With MACE-MPA-0 (machine-learned potential), we obtain for the (100) surface of Sc3Al2N5 (space group C2/m) (13.2 Å film) a surface energy of 2.43 J/m².